r2SCAN run on am-InGaZnO4, Ga atom (neighbours O at 1.82, 1.86 and 1.90 Å; H at 1.60 Å; nearest metal In at 3.17 Å; 1.6 Å from the defect) at an O vacancy holding one H (charge 0; as H on metal; the missing O was bonded to 1 In, 1 Ga and 1 Zn; nearest metals Ga at 1.8 Å, In at 2.0 Å, Zn at 2.5 Å, Zn at 2.8 Å and Ga at 3.6 Å) (remark: not checked against measurements; a learned potential made the glass; it may ionize in a larger cell; this method's Ga and In couplings were 30 to 70% too small in two measured radicals; the isotropic part lacks core polarization; this form is never the stable one in HSE06) finished: A_iso(⁶⁹Ga) = -81.0 MHz, ⁶⁹Ga principal hyperfine coupling (smallest in magnitude) = -67.0 MHz, intermediate-magnitude principal component of the gallium-69 hyperfine interaction = -85.0 MHz, ⁶⁹Ga hyperfine coupling Azz (largest-magnitude principal value) = -90.0 MHz
LAK on r2SCAN geometries run on am-Ga2O3, Ga atom (neighbours O at 1.81, 1.87, 1.90, 1.97 and 2.21 Å; nearest metal Ga at 2.81 Å; 4.44 Å from the defect) at an O vacancy (charge +1; the missing O was bonded to 3 Ga; nearest metals Ga at 1.7 Å, Ga at 2.3 Å, Ga at 3.1 Å, Ga at 3.3 Å and Ga at 3.6 Å) (remark: not checked against measurements; a learned potential made the glass; the isotropic part lacks core polarization; this form is never the stable one in HSE06) finished: A_iso(⁶⁹Ga) = 51.5 MHz, ⁶⁹Ga principal hyperfine coupling (smallest in magnitude) = 50.4 MHz, intermediate-magnitude principal component of the gallium-69 hyperfine interaction = 51.4 MHz, ⁶⁹Ga hyperfine coupling Azz (largest-magnitude principal value) = 52.7 MHz